First-principles data

PuNi3-type Ni3Y, (10-14) facet by r²SCAN -> E_vac − EF 3.22 eV
Be4RuTa in F-43m by MS2 -> D_calc 8.70 g cm⁻³, DOS(EF) 0.27 per eV per atom
Al7Co2Mn2 in C2/m by PBEsol+DMFT at 600 K with a fixed double counting -> spectral weight on magnetic ions normalised to the total at the poorer edge of the DMFT energy gap, assigned 0 if there is no gap or a broad band sets it 0.00 %, mean persistent Mn moment (DMFT) 1.69 Bohr magnetons
Zr2Sr3O7 in Ccce by r²SCAN -> D_calc 5.22 g cm⁻³, energy relative to competing phases 16 meV/atom, cohesive energy (E_coh) 6.53 eV atom⁻¹
Ga2Si2O7 in P-1 by r²SCAN -> magnetic moment 0.00 Bohr magnetons per atom
AgCd2AlS4 in Pmn21 by r2SCAN+rVV10 -> bulk modulus B 67 GPa
Ca5Cu6O12 in P2/c by r2SCAN+U -> calculated band gap 0.20 eV
MnFeAl4 in P4/mmm, no spin by r²SCAN -> E_form -0.15 eV atom⁻¹